According to DFT-r2SCAN, an In atom (bonded to 6 O; 2.58 Å from the defect) at an O vacancy holding one H (charge -1; as H on metal; the missing O was bonded to 1 In and 2 Ga; nearest metals Ga at 1.6 Å, In at 1.7 Å, Ga at 2.1 Å, In at 3.5 Å and In at 3.6 Å) in amorphous In-Ga-Zn oxide (In:Ga:Zn = 4:1:1) (remark: not checked against measurements; a learned potential made the glass; it may ionize in a larger cell; metals trap two of the electrons, and in HSE06 such forms are almost never as stable as charge +1; without the cell's charged background, about 0.2 eV higher per unit of positive charge; with the core hole its sign may differ) has an initial-state ΔBE(In 1s) vs. the In mean in the defect-free film of 0.57 eV and an In 1s binding energy shift without final-state effects, relative to the same atom in the absence of the defect of -0.01 eV.

According to HSE06 on r²SCAN geometries, an In atom (neighbours O at 2.08, 2.08, 2.11, 2.12 and 2.24 Å; nearest metal Ga at 2.91 Å; 2.49 Å from the defect) at an O vacancy (charge +2; the missing O was bonded to 2 In and 1 Ga; nearest metals Ga at 2.2 Å, In at 2.5 Å, Ga at 2.5 Å, In at 2.9 Å and In at 3.5 Å) in amorphous oxide of In and Ga in the atomic ratio 1:2 (remark: such values missed their lab check, which had only other elements; a learned potential made the glass; the sign means little, as η is near 1) has a C_Q (e²qQ/h) of ¹¹⁵In of -219 MHz and an electric-field-gradient (EFG) asymmetry η of 0.90.

According to PBEsol ΔSCF on r²SCAN+rVV10 geometries, a surface Ru atom (bonded to H, 6 Al and 4 Ru; level with the adsorbate-free surface's top heavy atom) beside intact adsorbed dicobalt hexacarbonyl tert-butylacetylene on bare, unpassivated (110) RuAl (1.00 nm⁻² coverage) (remark: its lab check passed, but had no case like this; partly dissociated, with a bond stretched by over 18%; its calibration, in a metal, may not carry over; at best metastable, as a reacted form is lower) has an E_B(Ru 3d5/2) (E_F = 0, calibrated to one experimental line) of 278.60 eV.

At the LAK with a full core hole on r²SCAN geometries level, an O atom (neighbours Zn at 1.98 Å (which has 4 O), Zn at 1.99 Å (4 O), Zn at 2.00 Å (4 O), In at 2.08 Å (5 O); 2.38 Å from the defect) at an O vacancy (charge +2; the missing O was bonded to 2 In and 2 Zn; nearest metals In at 2.4 Å, Zn at 2.5 Å, Zn at 2.7 Å, In at 2.8 Å and Zn at 2.9 Å) in amorphous oxide of In and Zn in the atomic ratio 1:2 (broadening = 1 eV, energy calibrated to expt. ZnO peak) (remark: such values missed their lab check; a learned potential made the glass; includes a lasting rearrangement of the glass) shows an O K-edge absorption onset at a cross section of 0.25 Mb of 531.48 eV, an O K-edge XAS centroid (528–548 eV) of 538.83 eV, a position of the 1st of 5 absorption peaks at the O K edge of 534.1 eV, an O K-edge photoabsorption peak location (no. 2 of 5) of 535.9 eV, a position of the 3rd of 5 oxygen K-edge X-ray absorption peaks of 537.7 eV and an O K-edge XAS peak position (4th of 5 peaks) of 543.9 eV.

According to r²SCAN+rVV10//rev-vdW-DF2, the reaction AlH3(N(CH3)3)* → AlH3* + N(CH3)3* on Ru(0001) precovered with 13.8 Al per nm² (1.02 nm² of surface per periodic cell) (remark: the same calculation in rev-vdW-DF2 missed its lab check on clean surfaces' barriers; the surface itself rearranges; no saddle, as the path falls straight to the products; the top lies below the separated reactants or products) has a maximum energy along the proposed reaction path, relative to the gas-phase reactant of -1.42 eV.

At the LAK on r²SCAN geometries level, an O atom (bonded to 3 In; 3.88 Å from the defect) at interstitial H (charge -1; as a hydroxyl; nearest metals In at 2.6 Å, In at 2.6 Å, In at 2.7 Å, In at 2.8 Å and In at 3.1 Å) in amorphous mixed oxide of indium, gallium and zinc in the atomic proportions 10:1:1 (remark: such values missed their lab check; a learned potential made the glass; it may ionize in a larger cell; metals trap two of the electrons, and in HSE06 such forms are almost never as stable as charge +1) shows a ¹⁷O NMR quadrupolar coupling parameter C_Q of 4.31 MHz.

At the DFT-HSE06 level, Ir_{Zr} in m-zirconium dioxide (total spin moment of 3 μB in the +2 charge state and 2 μB in the +1 charge state) (remark: the spin is unsure; the host also self-traps holes; such energies were too low in their lab check) shows a vertical PL energy, valence band hole captured by the defect at q = +1 of 0.28 eV and a vertical photoionisation energy for hole release from charge state +2 of 1.97 eV.

According to r²SCAN+rVV10, Ta(NtBu)(NEt2)3 adsorbed on bare rutile TiO2(110) (coverage 0.65 × 10¹⁴ cm⁻², molecular state) (remark: not checked against measurements; depends on the slab's thickness; at best metastable, as a reacted form is lower in r2SCAN+rVV10) has an electronic adsorption energy ΔE_ads, exothermic negative of -1.50 eV.

According to r²SCAN ΔSCF, a Zr atom (bonded to 6 O at 2.08 to 2.40 Å and 1 N at 2.10 Å; bonded to the added N; 2.7 Å into the orthorhombic Hf0.5Zr0.5O2 from the electrode's outer plane that the polarization points away from) at N on O's site (1.3 Å outside the electrode's outer plane that the polarization points away from) in a stack of TiN(111)–orthorhombic Hf0.5Zr0.5O2–TiN(111) sandwich structure with its oxygen content raised by 5.6 atoms/nm² (remark: atoms' shifts narrowly missed their lab check; one small model of the interface; the oxide has a head-to-head domain wall; a final state screened by an electron from the metal, up to 1 eV under the poorly screened one; the oxide's binding energies are probably too high) has an offset of the solid's Fermi-referenced Zr 3d binding energy from the vacuum-referenced Zr 3d ionization energy of gaseous ZrF4 of -9.26 eV.

At the RPBE level, NbSi2 (niobium disilicide) (space group P6222, #180) (C40-type, sheared along [01-10] on the (0001) plane, remaining stresses relaxed to zero) shows a shear stress (true) at 19.2% applied shear strain of 20.2 GPa, a shear stress (true) at 20.1% applied shear strain of 20.3 GPa, a shear stress (true) at 21% applied shear strain of 20.2 GPa and a shear stress (true) at 24.5% applied shear strain of 17.1 GPa.

At the HISS level, a dangling bond on an As atom bonded to two Ga and one Al, close to the interface of As-terminated GaAs(001) with Al2O3 (1.0 Å into the GaAs from interface 2, the lower As-terminated (001) face of GaAs against Al2O3, total charge 0, reaction: As-H + HF → As-F + H2) (remark: one path at one site in one model; an end point may not be fully relaxed; the path dips below its end; not checked against measurements) shows a reaction energy, ΔE of -0.07 eV.

According to DFT-r2SCAN, F_{i} in Ta2C (tantalum hemicarbide) (space group P-3m1, #164) (most stable position, F coordination: 4 Ta) has a lowest of the three local vibrational mode energies of F (host atoms fixed) of 62 meV, a F LVM energy (middle of 3 modes, fixed host) of 62 meV and a highest vibrational mode energy ħω of F (host atoms fixed) of 77 meV.